{"formula": "Sc₂Sr₂BaO₆", "sg": "I4/mmm, No. 139", "xc": "LDA", "remark": "doubtful: it includes the strain energy of another functional's geometry", "formation energy [eV per atom]": -3.5}
{"formula": "Pt₈Co₃", "sg": "C2/m, No. 12", "xc": "SevenNet-l3i5 (machine-learned potential)", "formation energy [eV per atom]": -0.1}
{"formula": "Sn₂La₂O₅Se₂", "sg": "I4/mmm, No. 139", "xc": "MACE-MPA-0+D3(BJ) (machine-learned potential)", "formation energy [eV per atom]": -2.2}
{"formula": "LaYNi4Si4", "sg": "Cmmm", "xc": "mBEEF", "remark": "doubtful: it includes the strain energy of another functional's geometry", "formation energy [eV per atom]": -0.8}
{"formula": "B2 LaSb", "xc": "PET-MAD-S 1.6 (machine-learned potential)", "formation energy [eV per atom]": -1.2, "experiment": "LaSb (NaCl type, Fm-3m): formation enthalpy -70.8 kcal/mol"}
{"formula": "Ag5Te2Cl", "sg": "C2/m", "xc": "r²SCAN", "formation energy [eV per atom]": -0.2}
{"formula": "NbNi3", "sg": "R-3m", "xc": "OFR2", "remark": "doubtful: it includes the strain energy of another functional's geometry", "formation energy [eV per atom]": -0.3, "experiment": "NbNi3 (δ): formation enthalpy -130 kJ/mol"}
{"formula": "In₄Ti₅", "sg": "I4/mmm, No. 139", "xc": "MACE-MPA-0 (machine-learned potential)", "formation energy [eV per atom]": -0.1}
{"formula": "PbHgCu₂S₃Se", "sg": "Cm, No. 8", "xc": "LDA", "remark": "doubtful: it includes the strain energy of another functional's geometry", "formation energy [eV per atom]": -0.3}
{"formula": "Y₄SeO₂", "sg": "R-3m, No. 166", "xc": "MACE-MPA-0 (machine-learned potential)", "formation energy [eV per atom]": -2.1}
{"formula": "H₄GeNCl₃", "sg": "R3, No. 146", "xc": "LDA", "remark": "doubtful: it relaxed to a cell whose proportions differ from the given one's by over 8%", "formation energy [eV per atom]": -0.9}
{"formula": "Sb₂CuCS₂", "sg": "P3m1, No. 156", "xc": "HSE06", "formation energy [eV per atom]": 0.5}
{"formula": "CaBa₂Te₃", "sg": "P-3m1, No. 164", "xc": "OFR2", "formation energy [eV per atom]": -1.9}
{"formula": "Ga₃InN₂As₂", "sg": "P3m1, No. 156", "xc": "GGA-PBEsol", "formation energy [eV per atom]": -0.1}
{"formula": "AuSr₂P", "sg": "R3m, No. 160", "xc": "r²SCAN+D4", "formation energy [eV per atom]": -1.0}
{"formula": "CuNiIr₄", "sg": "P3m1, No. 156", "xc": "GGA-PBEsol", "formation energy [eV per atom]": 0.1}
{"formula": "CdNi₂Sc", "sg": "Fm-3m, No. 225", "xc": "revTPSS", "formation energy [eV per atom]": -0.3}
{"formula": "WS2", "sg": "R-3m", "xc": "PET-MAD-S 1.6 (machine-learned potential)", "remark": "doubtful: it includes the strain energy of another functional's geometry", "formation energy [eV per atom]": -0.7, "experiment": "WS2 (hexagonal, P63/mmc): formation enthalpy -259.4 kJ/mol (298 K)"}
{"formula": "RbCs₃Cl₄", "sg": "Im-3m, No. 229", "xc": "PET-MAD-S 1.6 (machine-learned potential)", "formation energy [eV per atom]": -2.2}
{"formula": "SrCu2SiTe4", "sg": "I222", "xc": "r²SCAN", "formation energy [eV per atom]": -0.5}
{"formula": "ZrVCN", "sg": "R3m, No. 160", "xc": "GGA-PBEsol", "formation energy [eV per atom]": -1.1}
{"formula": "MoTi₃C₄", "sg": "I4/mmm, No. 139", "xc": "rVV10", "remark": "doubtful: it includes the strain energy of another functional's geometry", "formation energy [eV per atom]": -0.7}
{"formula": "Hg₃ZnSTe₃", "sg": "R3m, No. 160", "xc": "HSE06", "remark": "doubtful: it includes the strain energy of another functional's geometry", "formation energy [eV per atom]": -0.3}
{"formula": "AgMo", "sg": "Pmma, No. 51", "xc": "LDA", "remark": "doubtful: it includes the strain energy of another functional's geometry", "formation energy [eV per atom]": 0.5}